Computed values

With r2SCAN meta-GGA, we obtain for CaCuSn3 (space group Cmmm, No. 65) a volume-specific absorption cross-section σ_abs/V of a small sphere in H₂O (400–700 nm) of 16 μm²/μm³ and a volume-specific absorption cross-section σ_abs/V of a small sphere in H₂O (700–1350 nm) of 4.4 μm²/μm³.

With r2SCAN shifted to the HSE06 gap, we obtain for Tl2VTe3O12 (space group R-3m, No. 166) a calculated absorption edge offset above E_g of 0.15 eV, a direct absorption onset at α = 10 μm⁻¹ of 3.24 eV, an α_dir(589 nm) of 0.00 per μm and an ideal PCE at 0.5 μm absorber thickness (direct transitions only) of 7.5 %.

Calculations on ZrCoH3 (space group Cmcm, No. 63) with r2SCAN meta-GGA yield a Zr 4d electron count per atom (filled states) of 3.1, a DOS-weighted average of E − E_F over occupied Zr 4d states of -3.99 eV, a Co 3d electron count per atom (filled states) of 7.8, a DOS-weighted average of E − E_F over occupied Co 3d states of -2.69 eV, a H 1s electron count per atom (filled states) of 1.2 and a DOS-weighted average of E − E_F over occupied H 1s states of -7.01 eV.

With r2SCAN+rVV10, we obtain for C8H11Cl2CuN2 (space group P-1) a C45 of -0.4 GPa, a C46 of -2.4 GPa and a C56 of -2.6 GPa.

With r2SCAN+U+rVV10, we obtain for CrSbO2F6 (space group P-1) a C11 of 33.4 GPa, a C12 of 14.6 GPa, a C13 of 10.6 GPa, a C22 of 53.6 GPa, a C23 of 11.2 GPa and a C33 of 53.8 GPa.

Calculations on Ca3Ga2 (space group C2/c) with r2SCAN meta-GGA (remark: metallic, and in good metals electrons carry most of the heat) yield a ratio of bulk modulus to shear modulus of 1.88, a compressional wave velocity of 4.39 km/s, a transverse speed of sound of 2.45 km/s, a v_m of 2.72 km/s, a Debye temperature of 270 K and a minimum lattice thermal conductivity κ_min of 0.57 W m-1 K-1.

Calculations on YMg7 (space group I4/mmm) with r2SCAN meta-GGA yield a formation energy of -0.04 eV/atom.

Calculations on La3Rh4Sn4 (space group Immm, No. 71) with r2SCAN meta-GGA yield an average Bader volume per La atom of 21.8 Å3, an average Bader volume per Rh atom of 23.5 Å3 and an average Bader volume per Sn atom of 21.7 Å3.

With r2SCAN+rVV10, we obtain for CH6Br3CaN3 (space group Pnma) a C 2p electron count per atom (filled states) of 1.8, an occupied C 2p band center relative to the valence band maximum of -6.15 eV, a N 2p electron count per atom (filled states) of 4.2, an occupied N 2p band center relative to the valence band maximum of -4.96 eV, a H 1s electron count per atom (filled states) of 0.5 and an occupied H 1s band center relative to the valence band maximum of -7.18 eV.

Calculations on SrAgAl3 (space group Cmcm, No. 63) with r2SCAN meta-GGA yield a volume-specific absorption cross-section σ_abs/V of a small sphere in H₂O (400–700 nm) of 16 μm²/μm³ and a volume-specific absorption cross-section σ_abs/V of a small sphere in H₂O (700–1350 nm) of 6.3 μm²/μm³.

With r2SCAN meta-GGA, we obtain for ZrTiCu2Sn4 (space group P4mm, No. 99) a C11 of 157 GPa, a C12 of 77.7 GPa, a C13 of 73.5 GPa, a C33 of 139 GPa, a C44 of 38.5 GPa and a C66 of 62.9 GPa.

With r2SCAN meta-GGA, we obtain for Hf2Ti3Cu2 (space group R3m, No. 160) a calculated E_g^SOC of 0.00 eV.